First-principles data

compound & space group & method & result \\
\hline
monoclinic PbPu2Cl8 & C2/m, #12 & HSE06 hybrid DFT & theoretical band gap 3.48 eV \\
monoclinic Sr8Ag2Ge & Cm, #8 & r2SCAN meta-GGA & nearest neighbours (Sr–Ag) 3.18 Å; nearest neighbours (Sr–Ge) 3.25 Å \\
C4H3Br3N2 & P-1 & r2SCAN+rVV10 & mean electron mass 1.50 electron masses \\
KCuRhF6 & Imma & r2SCAN+U & volume 15.2 Å³ per atom \\
monoclinic Na2Sc2USe6 & C2/m, #12 & r2SCAN+rVV10 & distance to the next valence band of its spin 0.01 eV \\
SrAg2SiSe2S2 & C2 & r2SCAN shifted to the HSE06 gap & theoretical onset above band gap 1.39 eV; onset of direct absorption at 10 per μm 3.33 eV; direct absorption at 589 nm 0.14 per μm; efficiency of an ideal solar cell 0.5 μm thick by direct absorption 6.0 % \\
monoclinic La8Ag2In & C2/m, #12 & r2SCAN meta-GGA & interband ε2 (3 eV) 9.0; interband ε2 (5 eV) 4.3 \\
tetragonal Ti4Nb3Sn & P4/mmm, #123 & r2SCAN meta-GGA & plasma frequency 3.04 eV; rms Fermi velocity 2.90 ×10⁵ m/s; resistivity times mean free path 16.8 ×10⁻¹⁶ Ω m²; lowest plasma frequency 2.50 eV; highest plasma frequency 3.27 eV; resistivity times mean free path along best axis 14.6 ×10⁻¹⁶ Ω m² \\